When an As$_\text{i}$ center in zinc-blende gallium phosphide (space group No. 216) is calculated with hybrid DFT (HSE06) (remark: the guest may have taken a host atom's site), the closest arsenic–gallium distance, charge state 0 is 2.39 Å.